Computed values

Within r2SCAN-D4/SMD//B3LYP-D4, the Si–O bond-breaking reaction in the etching of SiO$_2$ by aqueous OH⁻ with N(CH$_3$)$_4$⁺, modeled by the Si(OSiH$_3$)F$_2$-OSiH$_3$ cluster (3 additional explicit water molecules, 1 M preassociated etchant, associative pathway) (remark: this method missed its lab check; the change with temperature is unreliable) is found to have a log10 of the Eyring rate constant per bond (s⁻¹) at 80 °C and 1 M preassociated etchant of 4.5.
Within DLPNO-CCSD(T)/CBS//B3LYP-D4 plus ωB97M-V/SMD solvation, the attack of aqueous HF on GeH(SiH$_3$)$_2$–H (molecular model of SiGe) with Ge–H bond rupture (explicit solvation by 3 extra waters, 1 molar etchant, direct channel, not via an adduct) (remark: this method missed its lab check; the change with temperature is unreliable; ωB97M-V's barriers for Ge and SiGe are far above those from measured etch rates) is found to have a per-bond log10 TST rate (rate in s⁻¹) for 1 M etchant at T = 80 °C of -13.3.